Calculated properties

- pristine RuAl (110) facet, surface Ru atom (bonded to 6 Al and 4 Ru, and to 2 Cl of the adsorbate; 0.2 Å above the adsorbate-free surface's top heavy atom) beside reacted InCl3 (split into ClIn (on Ru) and 2 × Cl (on Al and Ru)), at a coverage of 1.00/nm²: PBEsol ΔSCF on r²SCAN+rVV10 geometries (remark: its lab check passed, but had no case like this; other products may be lower) core-level Ru 3d5/2 binding-energy shift (relative to the substrate's own line) 0.20 eV